| Crystal | Space group | System | Method | Electron affinity [eV] | experiment |
|---|---|---|---|---|---|
| (010)-oriented monoclinic zirconia surface | P2_1/c | 5.2 Å film | HSE06@PBE | 1.37 | ZrO2 (phase not stated): electron affinity 2.5 eV |